DFT results

We ran HISS on $\mathrm{V_{In}}$ (q = 0) (6-fold site) in MgSnIn$_{4}$Se$_{8}$ [R3m, #160] (28 atoms per supercell) and found that its density of states within about 0.4 eV of the Fermi level is 0.109 states/eV per atom.
We ran r2SCAN on $\mathrm{U_{Cu}}$ (q = 0) in UCu$_{4}$Al$_{8}$ [I4/mmm, #139] (26 atoms per supercell) and found that its density of states within about 0.4 eV of the Fermi level is 0.544 states/eV per atom, its spin polarisation near the Fermi level is 17.86 %, its net spin moment of the cell is 6.578 μB and its largest spin moment on one atom is 2.417 μB.
We ran r2SCAN on $\mathrm{V_{Al}}$ (q = 0) (site 2 of 3) in FeCo$_{4}$Al$_{5}$ [P4/mmm, #123] (40 atoms per supercell) (remark: doubtful) and found that its density of states within about 0.4 eV of the Fermi level is 0.403 states/eV per atom, its spin polarisation near the Fermi level is -16.84 %, its net spin moment of the cell is 7.876 μB and its largest spin moment on one atom is 2.455 μB.
When $\mathrm{Si_{Al}}$ in TiCu$_{2}$Al [Fm-3m, #225] (1 out of 8) is calculated with HSE06, the density of states within about 0.4 eV of the Fermi level is 0.342 states/eV per atom.